{"compound": "cubic CH4", "space_group": "I-43m", "system": "under 1 GPa pressure", "method": "TPSSh", "computed lowest direct band-gap energy E_dir [eV]": 9.583}